{"compound": "Pb2Ta", "space_group": "Fddd", "system": "on the lattice of TaSn2", "method": "DFT-PBEsol", "average DOS within approximately ±0.4 eV of the Fermi level [states/eV per atom]": 0.496}
{"compound": "CoNi5S8", "space_group": "F-43m", "system": "+0.8% uniaxial strain along [110]", "method": "DFT-r2SCAN", "average DOS within approximately ±0.4 eV of the Fermi level [states/eV per atom]": 0.547, "strain energy Es [meV/atom]": 0.393, "uniaxial tensile stress (negative in compression) [GPa]": 1.184}